Relaxed structures from a DFT study of an extra Br atom in amorphous Ti42Si8N50

They can include metastable forms, forms that only their symmetry keeps from distorting, and reference structures, such as a clean host or a free molecule. Many lattices were held, and may come from another functional. Learned potentials proposed many of the starting structures, and made any amorphous part.

A cell of the glass with one added Br atom (1 Br, 60 N, 10 Si and 50 Ti atoms), relaxed in r2SCAN:
121
Lattice="10.8807 0.1885 0.086 0.1852 11.195 0.2842 0.0834 0.2838 10.9166" pbc="T T T"
N 8.49 1.125 0.154
Ti 6.833 4.4 0.256
N 9.308 6.977 0.326
N 1.068 0.743 0.399
Si 5.959 9.275 0.426
Ti 0.652 9.762 0.547
Ti 1.186 3.001 0.605
N 6.226 10.955 0.845
N 0.701 4.977 1.131
Ti 3.067 8.545 1.09
N 5.719 3.001 1.187
Ti 9.256 2.689 1.264
N 3.262 6.469 1.278
Si 4.964 6.712 1.364
N 3.816 0.64 1.618
N 8.345 4.463 1.591
Ti 8.694 8.275 1.671
N 5.208 8.398 1.73
N 3.017 3.448 1.789
N 9.873 10.008 1.836
Ti 8.321 11.169 1.967
Ti 1.968 0.292 2.119
N 0.093 2.858 2.314
N 1.923 9.605 2.278
Ti 6.941 2.91 2.669
Br 0.171 7.238 2.651
N 8.532 1.638 2.802
Si 0.382 4.499 2.822
Ti 3.269 5.023 2.81
N 5.243 5.992 2.832
N 7.375 9.516 2.788
Ti 4.129 2.164 2.875
Ti 5.667 10.823 2.893
Si 8.354 5.287 3.112
N 8.044 6.972 3.136
Ti 11.009 9.824 3.415
Ti 6.228 8.005 3.516
N 0.406 0.351 3.65
N 5.768 1.428 3.689
Ti 10.111 2.215 3.932
N 7.133 4.454 4.04
N 9.823 4.907 4.025
N 1.655 5.076 3.954
N 3.014 1.145 4.192
Si 5.629 5.305 4.315
Si 8.37 9.643 4.281
N 4.373 4.053 4.413
N 5.062 9.636 4.395
Ti 7.617 0.933 4.472
Si 1.476 1.046 4.83
Ti 9.347 7.321 4.845
Ti 1.312 7.113 4.928
N 0.929 2.656 5.125
N 0.347 8.893 5.212
N 5.701 6.732 5.284
Ti 5.669 2.73 5.51
Ti 4.811 11.373 5.52
Ti 2.866 3.316 5.577
N 9.089 1.783 5.663
Ti 10.3 10.932 5.694
Ti 8.398 4.277 5.846
Ti 0.474 4.57 5.785
Ti 4.552 8.5 5.885
N 2.798 7.55 5.962
N 6.451 0.858 6.128
N 1.062 0.226 6.326
N 8.233 6.277 6.284
N 10.938 6.683 6.394
N 6.662 3.983 6.536
Ti 1.939 9.362 6.503
Ti 7.414 10.063 6.596
N 4.072 2.127 6.747
Si 6.683 6.947 6.709
Ti 10.648 2.234 6.78
N 6.206 8.605 7.019
N 2.181 4.458 7.111
Ti 10.226 8.557 7.101
N 3.774 9.962 7.116
Ti 2.831 0.545 7.432
Ti 8.195 1.026 7.384
N 10.071 4.088 7.36
N 9.336 10.368 7.402
Ti 1.786 6.649 7.731
Ti 9.607 6.004 7.91
Ti 5.595 1.338 7.954
N 1.052 8.644 8.105
Ti 3.582 3.418 8.346
N 6.232 6.397 8.26
N 9.923 1.476 8.423
Ti 6.631 4.343 8.42
Ti 5.31 9.826 8.417
Ti 0.249 10.662 8.429
N 8.979 7.908 8.572
N 6.991 10.852 8.617
N 7.26 2.379 8.685
Ti 0.886 4.081 8.74
Ti 9.069 3.282 8.993
N 3.343 6.945 9.127
N 0.442 5.945 9.264
Ti 2.721 9.07 9.315
Ti 8.548 9.758 9.254
N 4.892 4.543 9.413
Si 4.921 6.274 9.363
N 8.294 5.148 9.53
Si 1.896 0.418 9.686
N 4.721 1.976 9.709
Ti 10.775 8.099 9.828
Ti 7.79 7.123 9.937
N 2.396 3.675 9.961
N 10.164 10.166 10.165
Ti 10.31 1.246 10.294
N 4.612 9.548 10.299
N 10.477 3.422 10.431
Ti 6.754 1.978 10.568
Ti 4.258 0.399 10.663
Ti 1.982 6.393 10.738
Ti 10.004 5.464 10.847
N 7.507 8.921 10.826
N 5.875 6.53 10.862
N 1.534 8.296 10.898
Ti 4.182 3.411 10.952

A cell of the glass after its guest was taken out (60 N, 10 Si and 50 Ti atoms), relaxed in r2SCAN:
120
Lattice="10.8807 0.1885 0.086 0.1852 11.195 0.2842 0.0834 0.2838 10.9166" pbc="T T T"
N 8.52 1.089 0.167
Ti 6.745 4.366 0.263
N 9.319 6.974 0.337
Si 5.965 9.252 0.403
N 1.032 0.719 0.469
Ti 0.626 9.709 0.571
Ti 1.151 3.005 0.676
N 6.24 10.933 0.827
N 0.66 5.115 1.125
Ti 3.037 8.487 1.115
N 5.686 2.977 1.229
N 3.281 6.424 1.242
Ti 9.232 2.693 1.266
Si 4.975 6.703 1.366
N 3.817 0.662 1.578
N 8.298 4.452 1.571
Ti 8.683 8.227 1.675
N 5.218 8.389 1.722
N 2.962 3.443 1.841
N 9.901 9.854 1.868
Ti 8.38 11.123 1.976
Ti 2.015 0.177 2.132
N 1.872 9.444 2.342
N 10.882 3.216 2.426
Ti 6.949 2.863 2.672
N 8.566 1.591 2.8
Si 0.304 4.7 2.781
Ti 3.225 5.058 2.791
N 5.202 5.985 2.844
N 7.405 9.514 2.821
Ti 5.7 10.831 2.844
Ti 4.117 2.153 2.87
Si 8.286 5.28 3.076
N 8.015 6.958 3.111
Ti 11.032 9.719 3.438
Ti 6.204 8.034 3.523
N 0.405 0.349 3.621
N 5.769 1.409 3.689
N 1.557 5.355 3.837
Ti 10.144 2.209 3.91
N 7.093 4.434 4.039
N 9.786 5.114 4.002
N 3.033 1.013 4.145
Si 5.587 5.295 4.322
N 5.085 9.633 4.348
Si 8.431 9.555 4.322
N 4.314 4.057 4.447
Ti 7.631 0.901 4.472
Si 1.5 1.061 4.802
Ti 9.225 7.103 4.861
Ti 1.289 7.196 4.861
N 1.014 2.708 5.079
N 5.675 6.726 5.288
N 0.507 9.034 5.267
Ti 5.678 2.723 5.491
Ti 4.825 11.353 5.452
N 9.112 1.783 5.647
Ti 2.874 3.346 5.719
Ti 0.393 4.612 5.708
Ti 10.361 10.972 5.712
Ti 8.409 4.203 5.823
Ti 4.553 8.523 5.854
N 2.779 7.594 5.974
N 6.455 0.831 6.124
N 1.095 0.275 6.335
N 8.174 6.234 6.326
N 10.916 6.727 6.322
Ti 1.981 9.381 6.544
N 6.672 3.913 6.561
Ti 7.434 10.048 6.606
Si 6.635 6.939 6.722
N 4.098 2.145 6.774
Ti 10.699 2.262 6.758
N 6.187 8.61 7.01
Ti 10.258 8.578 7.047
N 3.848 10.089 6.97
N 2.213 4.534 7.125
N 10.109 4.112 7.342
Ti 8.227 1.042 7.371
N 9.355 10.383 7.39
Ti 2.846 0.583 7.466
Ti 1.788 6.654 7.683
Ti 9.612 6.029 7.876
Ti 5.624 1.367 7.956
N 1.046 8.638 8.117
N 6.199 6.382 8.264
N 9.959 1.492 8.405
Ti 3.626 3.402 8.444
Ti 6.65 4.34 8.435
Ti 5.292 9.861 8.399
Ti 0.261 10.675 8.438
N 8.987 7.914 8.554
N 6.991 10.843 8.618
N 7.293 2.368 8.706
Ti 0.916 4.084 8.752
Ti 9.101 3.308 8.943
N 3.347 6.949 9.132
N 0.426 5.938 9.237
Ti 8.549 9.752 9.251
Si 4.918 6.27 9.392
Ti 2.707 8.984 9.394
N 4.941 4.536 9.513
N 8.3 5.142 9.519
N 4.717 1.98 9.71
Si 1.9 0.388 9.752
Ti 10.771 8.09 9.809
Ti 7.796 7.107 9.926
N 2.387 3.767 10.028
N 10.166 10.174 10.164
Ti 10.33 1.277 10.291
N 4.635 9.527 10.262
N 10.481 3.427 10.425
Ti 4.268 0.382 10.637
Ti 6.769 1.938 10.575
Ti 1.954 6.341 10.731
Ti 9.982 5.464 10.828
N 7.528 8.913 10.827
N 5.901 6.552 10.869
N 1.5 8.249 10.916
Ti 4.146 3.376 11.008

A cell of the glass after its guest was taken out (60 N, 10 Si and 50 Ti atoms), relaxed in r2SCAN:
120
Lattice="10.8807 0.1885 0.086 0.1852 11.195 0.2842 0.0834 0.2838 10.9166" pbc="T T T"
N 8.53 1.145 0.132
Ti 6.705 4.448 0.27
N 1.067 0.725 0.445
Si 6.064 9.143 0.374
Ti 1.219 2.72 0.614
Ti 0.671 9.832 0.593
N 10.053 6.913 0.714
N 6.309 10.848 0.744
N 5.696 2.901 1.121
Ti 3.168 8.63 1.145
Ti 9.263 2.745 1.238
Si 4.825 6.648 1.321
N 3.868 0.575 1.547
N 8.299 4.485 1.548
N 3.072 6.622 1.569
Ti 0.924 6.894 1.565
N 2.935 3.413 1.712
Ti 8.836 8.187 1.693
N 5.283 8.289 1.701
N 9.937 9.913 1.874
Ti 8.431 11.157 1.943
Ti 2.039 0.196 2.203
N 0.076 3.135 2.233
N 1.948 9.512 2.334
Ti 6.942 2.857 2.588
N 5.246 5.621 2.551
N 8.598 1.644 2.776
Ti 4.124 2.141 2.792
Ti 3.176 4.994 2.772
N 7.474 9.532 2.757
Ti 5.766 10.884 2.778
Si 0.372 4.721 2.938
Si 8.331 5.24 3.101
N 8.055 6.923 3.088
N 10.993 7.515 3.349
Ti 0.177 9.363 3.341
Ti 6.314 8.09 3.445
N 0.405 0.369 3.615
N 5.787 1.43 3.647
Ti 10.179 2.275 3.877
N 7.125 4.373 4.022
N 3.015 0.995 4.063
N 9.769 4.942 4.103
N 1.692 5.065 4.163
Si 5.608 5.241 4.15
N 5.147 9.669 4.245
Si 8.45 9.604 4.281
Ti 7.667 0.927 4.448
N 4.351 4.017 4.387
Si 1.509 1.036 4.8
Ti 9.317 7.188 4.756
Ti 1.273 7.131 4.9
N 0.995 2.657 5.111
N 5.684 6.698 5.087
N 0.519 9.034 5.31
Ti 4.844 11.38 5.391
Ti 5.65 2.723 5.457
N 9.131 1.793 5.611
Ti 2.821 3.462 5.57
Ti 4.569 8.53 5.711
Ti 10.341 10.964 5.658
Ti 8.393 4.203 5.836
Ti 0.424 4.606 5.776
N 2.826 7.586 5.907
N 6.481 0.79 6.087
N 8.188 6.221 6.217
N 1.107 0.246 6.323
N 10.899 6.709 6.364
N 6.652 3.904 6.534
Ti 2.009 9.35 6.536
Si 6.621 6.877 6.561
Ti 7.465 9.995 6.574
N 4.059 2.074 6.663
Ti 10.675 2.234 6.755
N 3.894 10.091 6.786
N 6.182 8.542 6.891
Ti 10.282 8.553 7.069
N 2.161 4.465 7.163
Ti 2.901 0.501 7.405
Ti 8.243 0.988 7.351
N 10.067 4.077 7.375
N 9.379 10.349 7.392
Ti 1.855 6.687 7.741
Ti 9.557 6.006 7.848
Ti 5.646 1.287 7.907
N 6.164 6.323 8.134
N 1.079 8.616 8.134
Ti 3.531 3.323 8.338
Ti 5.268 9.74 8.333
N 9.957 1.475 8.398
Ti 6.585 4.284 8.417
Ti 0.281 10.622 8.425
N 8.995 7.864 8.587
N 6.978 10.718 8.576
N 7.266 2.305 8.656
Ti 0.854 4.11 8.799
N 3.446 7.146 8.813
Ti 9.034 3.281 8.985
N 0.369 5.926 9.158
Si 4.815 6.248 9.225
N 4.772 4.516 9.323
Ti 8.586 9.671 9.279
Ti 2.721 8.943 9.409
N 8.21 5.133 9.463
Ti 7.509 7.016 9.646
Si 1.949 0.357 9.683
N 4.753 1.913 9.657
Ti 10.927 8.047 9.838
N 2.338 3.426 9.901
N 10.204 10.152 10.173
Ti 10.329 1.272 10.261
N 4.696 9.47 10.259
N 10.475 3.5 10.438
Ti 6.756 1.923 10.549
N 5.659 6.524 10.746
Ti 9.723 5.466 10.794
Ti 4.144 3.335 10.896
N 1.614 8.382 10.925
N 7.637 8.693 10.878
Ti 4.5 11.5 10.884

A cell of the glass after its guest was taken out (60 N, 10 Si and 50 Ti atoms), relaxed in r2SCAN:
120
Lattice="10.8807 0.1885 0.086 0.1852 11.195 0.2842 0.0834 0.2838 10.9166" pbc="T T T"
N 0.98 0.787 0.138
N 8.441 1.536 0.146
Ti 6.857 4.614 0.311
Si 6.06 9.239 0.342
Ti 1.241 2.717 0.597
N 9.969 7.264 0.625
Ti 0.882 9.867 0.59
N 6.289 10.959 0.746
N 5.854 3.013 0.981
Ti 3.287 8.707 1.083
Ti 9.339 2.886 1.327
Si 4.873 6.669 1.319
N 0.627 5.181 1.443
Ti 1.091 7.081 1.476
N 8.374 4.593 1.611
N 3.161 6.613 1.561
N 3.054 3.339 1.736
N 5.35 8.317 1.662
N 9.974 10.415 1.697
Ti 8.944 8.396 1.76
Ti 8.312 11.34 1.948
N 3.893 11.171 1.961
N 0.143 2.842 2.357
N 1.806 9.118 2.364
Ti 3.889 1.769 2.65
N 5.376 5.663 2.553
Ti 6.809 2.998 2.689
N 7.452 9.587 2.655
N 8.44 1.864 2.844
Ti 3.255 4.947 2.769
Ti 5.752 10.753 2.854
Si 0.368 4.467 2.965
N 8.185 7.037 3.137
Si 8.402 5.337 3.175
Ti 10.966 9.764 3.339
Ti 6.387 8.071 3.434
Ti 3.053 10.269 3.464
N 5.632 1.44 3.583
N 0.247 0.293 3.727
Ti 10.104 2.132 3.938
N 7.166 4.497 4.082
N 9.832 4.913 4.108
N 1.662 5.03 4.052
N 2.964 0.897 4.181
Si 5.637 5.334 4.197
N 4.813 9.588 4.214
Si 8.307 9.796 4.217
Ti 7.559 1.022 4.478
N 4.351 4.183 4.47
Si 1.412 0.964 4.809
Ti 1.242 7.075 4.797
Ti 9.387 7.455 4.797
N 5.721 6.785 5.12
N 0.19 8.817 5.143
N 0.926 2.599 5.165
Ti 4.644 0.222 5.279
Ti 5.579 2.803 5.479
Ti 2.787 3.48 5.543
N 9.097 1.758 5.712
Ti 10.182 10.85 5.684
N 2.731 7.575 5.799
Ti 4.486 8.497 5.792
Ti 8.396 4.304 5.877
Ti 0.445 4.574 5.852
N 6.458 0.95 6.125
N 8.254 6.315 6.239
N 1.01 0.193 6.327
Ti 1.915 9.368 6.344
N 10.937 6.663 6.398
N 4.001 2.054 6.613
N 6.665 3.969 6.555
Si 6.691 6.965 6.576
Ti 7.412 10.089 6.588
Ti 10.64 2.205 6.864
N 6.182 8.607 6.891
N 2.145 4.48 7.142
Ti 10.26 8.529 7.117
N 3.735 9.939 7.067
Ti 2.842 0.517 7.365
N 10.049 4.046 7.449
N 9.326 10.34 7.429
Ti 8.205 1.01 7.465
Ti 1.834 6.686 7.694
Ti 5.588 1.334 7.923
Ti 9.535 5.96 7.935
N 1.107 8.663 8.037
N 6.265 6.416 8.174
Ti 3.489 3.3 8.305
Ti 5.319 9.788 8.335
Ti 6.59 4.292 8.41
Ti 0.278 10.621 8.374
N 9.952 1.451 8.573
N 9.029 7.863 8.597
N 7.002 10.808 8.579
N 7.217 2.362 8.685
N 3.49 7.211 8.691
Ti 0.834 4.123 8.832
N 4.723 4.58 9.124
N 0.414 5.973 9.194
Si 4.829 6.301 9.164
Ti 2.77 9.05 9.228
Ti 9.017 3.167 9.275
Ti 8.597 9.668 9.271
Si 1.87 0.528 9.555
N 8.3 5.185 9.591
Ti 7.541 7.056 9.65
N 4.698 2.021 9.664
Ti 10.993 8.137 9.828
N 2.355 3.508 9.921
N 10.297 10.082 10.149
N 4.671 9.567 10.256
Ti 10.068 0.843 10.461
Ti 4.195 0.366 10.628
Ti 6.599 1.92 10.57
N 10.556 3.67 10.562
N 5.652 6.482 10.733
Ti 4.177 3.513 10.832
N 1.772 8.409 10.818
N 7.566 8.77 10.75
Ti 10.176 5.677 10.991

A cell of the glass with one added Br atom (1 Br, 60 N, 10 Si and 50 Ti atoms), relaxed in r2SCAN:
121
Lattice="10.8807 0.1885 0.086 0.1852 11.195 0.2842 0.0834 0.2838 10.9166" pbc="T T T"
N 8.413 1.43 0.131
N 1.349 0.748 0.154
Ti 6.841 4.498 0.209
N 9.297 7.005 0.284
Si 5.887 9.27 0.415
Ti 0.888 9.772 0.49
Ti 1.25 2.743 0.634
N 6.08 10.958 0.822
N 5.889 2.922 0.98
Ti 3.112 8.395 0.984
N 0.683 5.04 1.164
N 3.291 6.348 1.23
Ti 9.356 2.821 1.332
Si 5.002 6.589 1.308
N 8.321 4.508 1.574
Ti 8.756 8.397 1.573
N 5.277 8.244 1.711
N 10.082 10.421 1.727
N 3.058 3.332 1.836
N 3.839 0.512 1.878
Ti 8.432 11.363 1.976
N 2.04 9.512 2.224
N 0.17 2.864 2.337
N 5.292 5.585 2.6
N 7.468 9.652 2.608
Ti 6.865 3.001 2.663
Br 10.992 7.513 2.675
Si 0.399 4.52 2.821
Ti 3.268 4.96 2.765
N 8.499 1.857 2.863
Ti 5.854 10.963 2.925
Ti 3.96 2.028 3.031
Si 8.361 5.348 3.102
N 8.062 7.041 3.054
Ti 0.247 9.773 3.25
Ti 6.368 8.158 3.444
Ti 3.175 10.485 3.431
N 0.292 0.39 3.742
N 5.728 1.554 3.756
Ti 10.137 2.242 3.972
N 9.829 4.922 3.995
N 1.645 5.095 3.963
N 7.17 4.502 4.062
Si 5.625 5.314 4.231
N 4.87 9.683 4.197
Si 8.298 9.832 4.213
N 3.012 0.991 4.44
Ti 7.603 1.058 4.504
N 4.333 4.129 4.514
Ti 9.33 7.503 4.784
Si 1.404 1.013 4.881
Ti 1.262 7.114 4.88
N 5.698 6.8 5.108
N 0.231 8.874 5.148
N 0.923 2.649 5.199
Ti 5.619 2.809 5.566
N 9.088 1.811 5.717
Ti 2.824 3.413 5.664
Ti 10.17 10.888 5.67
Ti 4.916 11.406 5.652
Ti 8.438 4.365 5.813
Ti 0.417 4.587 5.767
Ti 4.479 8.53 5.765
N 2.75 7.532 5.917
N 6.478 0.979 6.19
N 8.236 6.365 6.203
N 0.967 0.193 6.348
N 10.915 6.684 6.385
Ti 1.908 9.378 6.399
N 6.715 4.016 6.519
Si 6.653 6.97 6.594
Ti 7.365 10.118 6.599
N 4.064 2.156 6.755
Ti 10.603 2.25 6.87
N 6.148 8.617 6.899
Ti 10.215 8.554 7.101
N 2.155 4.494 7.169
N 3.689 9.87 7.184
Ti 2.816 0.572 7.299
N 10.033 4.082 7.407
N 9.291 10.373 7.413
Ti 8.158 1.032 7.455
Ti 1.804 6.633 7.708
Ti 9.567 5.982 7.906
Ti 5.542 1.313 8.009
N 6.227 6.381 8.146
N 1.042 8.644 8.058
Ti 3.527 3.312 8.448
Ti 6.668 4.332 8.367
Ti 5.283 9.772 8.369
N 9.897 1.447 8.532
Ti 11.104 10.826 8.5
N 8.984 7.912 8.559
N 6.963 10.835 8.635
N 7.142 2.348 8.717
Ti 0.839 4.073 8.79
N 3.362 6.928 8.997
N 0.409 5.944 9.24
Si 4.917 6.241 9.244
Ti 2.714 9.097 9.215
Ti 8.954 3.068 9.308
Ti 8.554 9.751 9.258
Si 1.832 0.542 9.427
N 4.933 4.498 9.358
N 8.281 5.097 9.55
N 4.571 1.932 9.798
Ti 10.812 8.089 9.833
Ti 7.792 7.156 9.916
N 2.385 3.973 10.076
N 10.21 10.105 10.19
N 4.513 9.553 10.336
Ti 10.297 1.06 10.462
N 10.572 3.415 10.493
Ti 6.53 1.783 10.606
Ti 1.969 6.144 10.717
Ti 3.879 0.359 10.84
N 5.874 6.511 10.754
N 1.603 8.213 10.818
N 7.45 8.943 10.776
Ti 10 5.48 10.857
Ti 4.173 3.481 10.977

A cell of the glass with one added Br atom (1 Br, 60 N, 10 Si and 50 Ti atoms), relaxed in r2SCAN:
121
Lattice="11.0318 0.0463 0.2321 0.0464 11.0283 -0.0141 0.2326 -0.0146 11.0968" pbc="T T T"
N 0.085 1.069 0.067
Ti 2.188 1.485 0.325
N 0.733 9.217 0.263
Ti 3.105 9.557 0.354
N 4.433 1.732 0.505
Ti 6.615 1.771 0.918
N 5.017 9.705 1.027
N 8.583 2.205 1.293
N 9.369 7.601 1.308
Si 8.623 5.941 1.444
Ti 6.175 5.212 1.451
N 1.454 5.798 1.493
Ti 10.587 2.54 1.631
N 1.608 2.895 1.698
Ti 0.796 7.869 1.688
N 2.707 8.203 1.68
Ti 0.234 10.698 1.683
N 2.403 0.052 1.825
N 9.224 10.375 1.797
Ti 4.43 0.49 2.187
Ti 3.205 6.536 2.448
N 5.101 6.837 2.38
Si 5.362 8.653 2.374
Si 8.755 8.829 2.38
N 6.421 0.909 2.703
Ti 1.301 4.367 2.804
N 7.043 8.753 2.84
Ti 8.536 0.952 2.891
N 5.958 4.017 2.858
Ti 1.91 1.561 3.109
N 0.604 9.307 3.056
Si 9.681 4.872 3.163
N 10.833 1.247 3.334
Ti 2.647 9.271 3.428
N 3.846 1.807 3.65
N 4.607 9.799 3.597
N 3.115 4.884 3.66
N 9.141 8.146 4.023
Ti 5.664 2.496 4.075
Ti 5.131 5.327 4.096
Si 8.291 3.38 4.249
N 2.859 7.48 4.179
Ti 6.422 10.643 4.238
Si 10.363 6.831 4.277
Si 7.438 7.865 4.314
Ti 0.655 10.786 4.439
N 8.264 0.129 4.601
N 6.628 6.418 4.739
Ti 1.775 5.998 4.796
Ti 3.006 3.263 4.968
N 0.954 4.099 4.962
Ti 3.566 0.388 5.345
N 1.806 1.473 5.266
N 2.119 9.743 5.421
N 5.767 0.901 5.623
Ti 10.932 2.419 5.603
N 5.067 3.891 5.554
N 6.999 8.983 5.568
N 8.971 3.274 5.885
Ti 8.933 9.892 5.871
N 10.493 0.111 6.139
Ti 7.743 1.491 6.06
Ti 3.066 8.059 6.131
Ti 7.099 4.57 6.211
Ti 6.122 7.297 6.464
N 2.337 6.177 6.558
Si 9.946 6.8 6.622
N 8.297 6.289 6.755
Ti 1.115 4.388 6.946
Ti 0.731 9.572 6.887
Ti 4.973 2.361 6.956
Ti 4.103 5.208 6.991
N 10.019 8.508 6.985
N 2.961 3.503 7.117
N 4.651 8.686 7.096
Ti 6.322 9.962 7.267
N 3.687 0.728 7.376
Ti 1.958 1.685 7.403
N 8.193 10.933 7.459
N 6.992 2.747 7.574
N 11.085 2.654 7.646
N 5.976 5.651 7.747
N 10.9 5.878 7.751
Ti 9.113 3.29 7.885
N 1.025 0.038 8.038
Ti 10.07 0.675 8.04
N 2.024 8.511 7.955
Ti 3.502 9.876 8.39
Ti 7.756 6.496 8.547
Ti 1.764 6.679 8.456
N 6.893 8.495 8.454
Ti 8.857 9.071 8.556
Ti 4.866 7.382 8.76
Ti 7.355 1.081 8.891
Ti 6.512 4.078 8.939
N 3.53 5.966 8.924
N 5.608 11 8.852
N 4.8 3.12 9.204
N 8.436 4.712 9.211
Ti 2.994 4.066 9.284
Ti 4.102 1.267 9.414
N 9.274 7.365 9.441
N 9.21 1.99 9.524
N 2.191 2.268 9.465
Ti 0.252 2.55 9.585
Ti 10.194 5.613 9.564
N 10.009 10.04 9.764
N 4.226 8.773 9.878
Ti 0.894 10.585 9.945
N 2.877 10.921 10.107
N 0.673 6.62 10.202
Ti 6.083 9.749 10.251
Ti 10.448 8.198 10.718
N 7.285 0.302 10.819
Br 6.463 7.024 10.798
Ti 8.738 3.581 10.901
Ti 9.289 0.544 11.002
Si 1.297 5.137 10.988
Si 4.856 3.377 11.057
N 6.611 3.7 11.09
N 10.834 4.093 11.092

A cell of the glass after its guest was taken out (60 N, 10 Si and 50 Ti atoms), relaxed in r2SCAN:
120
Lattice="11.0318 0.0463 0.2321 0.0464 11.0283 -0.0141 0.2326 -0.0146 11.0968" pbc="T T T"
N 0.098 1.063 0.05
Ti 2.189 1.486 0.315
N 0.755 9.213 0.273
Ti 3.099 9.561 0.385
N 4.439 1.716 0.501
Ti 6.635 1.751 0.921
N 5.029 9.75 1.024
N 8.598 2.193 1.294
Ti 6.112 5.262 1.311
N 9.387 7.632 1.313
Si 8.555 6.016 1.367
N 1.451 5.822 1.48
Ti 10.602 2.548 1.607
N 1.611 2.907 1.685
Ti 0.805 7.889 1.709
N 2.704 8.211 1.714
Ti 0.263 10.71 1.685
N 2.406 0.067 1.815
N 9.244 10.394 1.807
N 5.136 6.881 2.138
Ti 4.419 0.499 2.189
Si 5.391 8.671 2.317
Ti 3.236 6.519 2.378
Si 8.774 8.853 2.386
N 6.426 0.927 2.715
N 5.89 4.071 2.749
Ti 1.285 4.387 2.788
N 7.054 8.794 2.839
Ti 8.586 0.963 2.915
Ti 1.906 1.574 3.101
Si 9.622 4.886 3.084
N 0.631 9.32 3.072
N 10.817 1.266 3.337
Ti 2.68 9.232 3.475
N 3.845 1.826 3.637
N 3.108 4.878 3.6
N 4.619 9.802 3.578
Ti 5.68 2.543 4.02
N 9.15 8.155 4.021
Ti 5.113 5.334 4.051
Si 8.258 3.422 4.25
N 3.014 7.442 4.184
Ti 6.412 10.671 4.237
Si 10.322 6.79 4.323
Si 7.442 7.897 4.298
Ti 0.677 10.791 4.453
N 8.25 0.131 4.619
N 6.604 6.452 4.659
Ti 1.806 6.022 4.77
Ti 3.007 3.278 4.948
N 0.945 4.129 4.942
N 1.795 1.482 5.249
Ti 3.582 0.406 5.353
N 2.13 9.72 5.44
N 5.053 3.9 5.519
N 5.753 0.927 5.607
Ti 10.92 2.442 5.581
N 7.016 8.957 5.611
N 8.948 3.287 5.877
Ti 8.932 9.888 5.899
N 10.484 0.1 6.134
Ti 7.722 1.489 6.066
Ti 7.059 4.551 6.214
Ti 3.088 8.067 6.162
Ti 6.17 7.213 6.423
N 2.313 6.209 6.552
Si 9.854 6.797 6.652
N 8.18 6.36 6.846
Ti 4.963 2.378 6.939
Ti 1.098 4.406 6.922
Ti 0.733 9.578 6.909
Ti 4.069 5.201 6.967
N 10.016 8.502 7.023
N 2.95 3.512 7.109
N 4.72 8.519 7.185
Ti 6.354 9.865 7.343
N 3.679 0.721 7.375
Ti 1.948 1.686 7.38
N 8.179 10.908 7.484
N 11.071 2.672 7.621
N 6.977 2.766 7.59
N 5.937 5.655 7.713
N 10.84 5.854 7.738
Ti 9.092 3.296 7.88
N 0.971 0.073 8.039
Ti 10.043 0.681 8.032
N 2.045 8.546 7.991
Ti 1.763 6.695 8.449
Ti 3.625 9.795 8.458
Ti 8.862 9.06 8.607
Ti 7.689 6.512 8.711
N 6.898 8.496 8.777
Ti 7.322 1.08 8.892
N 3.515 5.945 8.9
Ti 4.946 7.263 8.869
N 5.577 10.946 8.857
Ti 6.479 4.127 8.966
N 4.797 3.097 9.205
N 8.426 4.706 9.215
Ti 3 4.05 9.281
Ti 4.075 1.252 9.369
N 2.189 2.255 9.444
N 9.204 1.989 9.517
N 9.263 7.346 9.503
Ti 0.254 2.548 9.564
Ti 10.191 5.602 9.569
N 10.021 10.035 9.777
Ti 0.917 10.571 9.931
N 4.309 8.674 9.976
N 2.9 10.883 10.098
N 0.686 6.612 10.181
Ti 6.093 9.728 10.259
Ti 10.476 8.192 10.726
N 7.306 0.3 10.8
Ti 8.74 3.569 10.888
Ti 9.313 0.551 11.008
Si 1.302 5.134 10.979
Si 4.874 3.353 11.059
N 6.639 3.636 11.07
N 10.84 4.091 11.075
